First-principles data

[PBEsol] Hf4CO in Pmmm: formation energy = -1.24 eV per atom
[OFR2] Ni3CoInBi in P-6m2 (remark: doubtful: it includes the strain energy of another functional's geometry): formation energy = 0.18 eV per atom
[PBEsol] Cd2Zn4S5Se in P3m1: formation energy = -0.69 eV per atom
[MACE-MPA-0 (machine-learned potential)] LaYLu2O6 in P4/mmm: formation energy = -3.23 eV per atom
[PBEsol] MgBeSnPbAs4 in C2, C2 order: formation energy = -0.11 eV per atom
[HSE06] Cs2AlGaC4O12 in P-1: formation energy = -1.86 eV per atom
[HSE06] Ti3Ga in Cmcm: formation energy = -0.34 eV per atom
[HSE06] Ni2BC in Cc (remark: doubtful: it includes the strain energy of another functional's geometry): formation energy = 0.22 eV per atom